First-principles data

According to DFT (PBEsol), NiAgPd2Au2 (space group P3m1) has a heat of formation of 0.05 eV atom⁻¹. At the HSE06 hybrid DFT level, AgAu4Sn (space group F-43m) (remark: doubtful: it includes the strain energy of another functional's geometry) shows a heat of formation of 0.04 eV atom⁻¹. At the PET-OMat-S (machine-learned potential) level, CaSrPBr (space group R3m) shows a heat of formation of -1.63 eV atom⁻¹. According to PET-OMat-S (machine-learned potential), GeBi2S2Te2 (space group Pmm2) has a heat of formation of -0.11 eV atom⁻¹.